First-principles data

rev-vdW-DF2 run on CH3CH2CH2CH3 on Al/Cu-terminated η2-CuAl(001) (axis setting b < c < a) finished: longest C-C bond length within the adsorbate = 1.53 Å
rev-vdW-DF2 run on Sc(cyclo[C(CH2)CHCHCHCH])(MeCp)2 adsorbed on Sc/Si-terminated ScSi(010) (axes c < a < b) (remark: an adsorbate's ring lies on the surface, and has nearly left its metal) finished: longest C-C bond length within the adsorbate = 1.51 Å
rev-vdW-DF2 run on TaH(NH2)Cp2 adsorbed on N-terminated ε-TaN(10-11) (remark: an adsorbate's ring lies on the surface, and has nearly left its metal) finished: longest C-C bond length within the adsorbate = 1.54 Å, Ta-H bond length within the adsorbate = 1.96 Å, Ta-N bond length within the adsorbate = 2.40 Å